Simulation summary

hydroxylated (101) face of α-cristobalite (SiO$_{2}$) bearing 4.9 Q³ silanols per nm², etch step (*CH2)SiF(CH3)2 + HF(g) → *CH3 + SiF2(CH3)2(g) (HF breaking the last Si-C back bond), 1.63 nm² cell by rev-vdW-DF2//r²SCAN+rVV10 (remark: r2SCAN+rVV10 missed its lab check on barriers) → activation energy E$_{a}$ with respect to the adsorbed reactant state 1.47 eV, transition-state energy relative to the separated reactants 1.13 eV, ΔE‡_rev (adsorbed products → TS) 2.59 eV
beta-Si3N4 [P63/m], Mg on Si's site next to Ti on Si's site, charge -1, spin 1/2, about C1 symmetry, nucleus: N with 3 Si at 1.73 to 1.77 Å, 2.85 Å from the atom with the most spin by HSE06 → net p-electron spin within the atom's projector augmented-wave sphere 0.060 electrons
AlN, Pd-on-Al substitution (Pd$_{Al}$), charge -2, spin 1/2, about Cs symmetry, nucleus: N with 3 Al at 1.79 to 1.82 Å and 1 Pd at 2.20 Å, 2.2 Å from the atom with the most spin, mean of 2 alike by PBEsol on HSE06 geometries → isotropic hyperfine parameter A$_{iso}$ of ¹⁴N 2.80 MHz, ¹⁴N anisotropic hyperfine constant b (A∥ = a + 2b) 3.22 MHz, e²Qq/h (¹⁴N) 1.16 MHz, Voronoi atomic spin population ρ 0.065 electrons
Si–N bond cleavage in the silicon nitride cluster model Si(NHSiH$_{3}$)(NH$_{2}$)$_{2}$-NH$_{2}$ by HF with HCl in aqueous solution, 3 further explicit waters, etchant at 1 mol/L, its parts already together, associative path by ωB97M-V/C-PCM//B3LYP-D4 (remark: this method missed its lab check; ωB97M-V's Si-N barriers are far below those from measured etch rates) → Δ‡G at 25 °C (greatest increase from the reactants or any preceding local minimum) 31.3 kJ mol⁻¹, per-bond log10 TST rate (rate in s⁻¹) for 1 M preassociated etchant at T = 25 °C 7.3
aqueous reaction of H$_{2}$O$_{2}$ with GeH$_{2}$(GeH$_{3}$)-GeH$_{3}$ (a model cluster for germanium) that oxidizes the Ge–Ge bond, 6 further explicit waters, etchant at 1 mol/L, one-step oxidation by ωB97M-V/SMD//B3LYP-D4 (remark: this method missed its lab check; ωB97M-V's barriers for Ge and SiGe are far above those from measured etch rates) → gas-phase electronic energy term in the Gibbs free energy barrier ΔG‡ at 25 °C 111.4 kJ mol⁻¹, implicit solvation contribution to the free energy barrier at 25 °C 12.8 kJ mol⁻¹, ΔZPE term of the free-energy barrier ΔG‡ at 25 °C 0.4 kJ mol⁻¹, thermal enthalpy part of the Gibbs energy barrier at 25 °C 1.1 kJ mol⁻¹, contribution of the entropy of activation to ΔG‡ at 25 °C (−TΔS‡) 52.1 kJ mol⁻¹
adsorbate-free Mo(110), band of the skeletal bend at N bonded to two C and two Mo (mixed with the Mo-N stretch of N bonded to two C and two Mo; the lower in wavenumber of 2 such; one mode per cell) at the reacting site after the step NMe2* → MeN=CH2* + H* (earlier: NMe2 is adsorbed alone), 1.1 nm² cell by rev-vdW-DF2 (remark: such values missed their lab check in r2SCAN+rVV10; the product may have lower forms) → ν̃_harm 379 cm^-1
wurtzite GaN [P63mc], Mn on Ga's site next to Sc on Ga's site, charge 0, spin 2, about Cs symmetry, nucleus: Ga with 4 N at 1.92 to 1.95 Å, 3.22 Å from the atom with the most spin, mean of 2 alike by HSE06 (remark: the isotropic part lacks core polarization) → smallest-magnitude principal value of the ⁶⁹Ga hyperfine tensor 13.8 MHz, middle principal value of A(⁶⁹Ga) by magnitude 14.7 MHz, principal value of A(⁶⁹Ga) with the greatest magnitude 17.3 MHz
K/Ta co-doped perovskite CaTiO$_{3}$ (2 K_Ca + 2 Ta_Ti per 8 f.u.), one quasi-random cell, stress-free, space group Cc by r²SCAN+rVV10 (remark: not checked against measurements) → average bond length at the K sites 2.768 Å, shortest K bond length 2.554 Å, effective coordination number of K 10.6, largest K displacement magnitude u$_{max}$ from ideal positions 0.06 Å, average bond length at the Ca sites 2.491 Å, shortest Ca bond length 2.330 Å